At the PET-OMat-S (machine-learned potential) level, RbReCl$_6$ (space group R$\bar{3}$) shows a second-order elastic constant C$_{44}$ of 3.60 GPa, a Poisson's ratio (Voigt–Reuss–Hill average) of 0.363, a longitudinal sound velocity v$_l$ (polycrystalline) of 1.723 km s⁻¹, a polycrystalline transverse sound velocity of 0.800 km s⁻¹ and a Debye temperature derived from elastic moduli of 86.10 K.

According to PET-OMat-S (machine-learned potential), CaPbSe2 (space group R-3m) has a second-order elastic constant C$_{44}$ of 38.80 GPa, a Poisson's ratio (Voigt–Reuss–Hill average) of 0.251, a longitudinal sound velocity v$_l$ (polycrystalline) of 3.818 km s⁻¹, a polycrystalline transverse sound velocity of 2.203 km s⁻¹ and a Debye temperature derived from elastic moduli of 238.4 K.

At the PET-MAD-S 1.6 (machine-learned potential) level, In$_5$Al$_3$P$_8$ (space group R3m) shows a second-order elastic constant C$_{44}$ of 31.31 GPa, a Poisson's ratio (Voigt–Reuss–Hill average) of 0.282, a Vickers hardness H$_V$ from an empirical formula of 5.382 GPa, a longitudinal sound velocity v$_l$ (polycrystalline) of 5.453 km s⁻¹, a polycrystalline transverse sound velocity of 3.003 km s⁻¹ and a Debye temperature derived from elastic moduli of 346.9 K.

According to PET-OMAD-S (machine-learned potential), CaMgIn (space group P4/nmm) has a second-order elastic constant C$_{44}$ of 21.52 GPa and a Poisson's ratio (Voigt–Reuss–Hill average) of 0.342.